Calculated properties

formula  symmetry  functional  remark  net magnetic moment μ [Bohr magnetons per atom]
Ga2NbO5  P-1, #2  DFT (r2SCAN)  -  0.00
Cu3O2F2  P2_1/c, #14  r2SCAN+U+rVV10  -  0.00
GeSe  Cmcm, #63  r2SCAN+rVV10  -  0.00
Sr3Al5P  Cmcm  DFT (r2SCAN)  -  0.00
LiGdHfO4  Pnma  DFT (r2SCAN)  the magnetic order is undecided  0.00
SmBe2ScS5  P-4m2  r2SCAN+rVV10  4f moments left out  0.00
AlSbSiO6  P42nm  DFT (r2SCAN)  -  0.00
Ca2TbCr3Te4  P4mm, #99  DFT (r2SCAN)  4f moments left out; the magnetic order is undecided  0.50